PBEsol on HSE06 geometries run on Si, defect pair of Zn on a lattice site and Zn on a lattice site, charge +1, spin 1/2, about C2h symmetry, nucleus: Si with 3 Si at 2.34 to 2.36 Å and 1 Zn at 2.37 Å, with the most spin, mean of 2 alike (remark: probably depends on the cell's size; sensitive to the k-mesh; the isotropic part lacks core polarization) finished: isotropic hyperfine interaction with the ²⁹Si nucleus = -25.2 MHz, b(²⁹Si) (A∥ = a + 2b) = -10.8 MHz